DFT results

DFT (r2SCAN) predicts that tetragonal Sr₂PdAl₄Si₃ (P4̄m2) has a mean Bader basin volume (Sr) of 18.6 Å³, a mean Bader basin volume (Pd) of 27.8 Å³, a mean Bader basin volume (Al) of 10.1 Å³ and a mean Bader basin volume (Si) of 31.8 Å³. DFT (r2SCAN) gives BaPb4Zr2Ti3O15 (Pm) a mean Bader basin volume (Ba) of 21.5 Å³, a mean Bader basin volume (Pb) of 20.4 Å³, a mean Bader basin volume (Zr) of 10.0 Å³, a mean Bader basin volume (Ti) of 7.3 Å³ and a mean Bader basin volume (O) of 13.2 Å³. DFT (r2SCAN) predicts that tetragonal Ti₂Fe₅GaB₂ (P4/mbm) has a mean Bader basin volume (Ti) of 9.2 Å³, a mean Bader basin volume (Fe) of 11.8 Å³, a mean Bader basin volume (Ga) of 13.1 Å³ and a mean Bader basin volume (B) of 8.7 Å³. DFT (r2SCAN) gives Nb3AuC2 (P63/mmc) a mean Bader basin volume (Nb) of 12.3 Å³, a mean Bader basin volume (Au) of 23.2 Å³ and a mean Bader basin volume (C) of 11.6 Å³.